crystal  system  theory  remark  binding energy relative to the free atom (positive = bound) [eV]
single Pt adatom on H-terminated Si(111) (one H per surface Si atom)  reacted surface configurations included  PBEsol  the same calculation in r2SCAN+rVV10 missed its lab check; it reacts with the surface, and a lower structure may well be missing; the program warned about an electronic state  5.26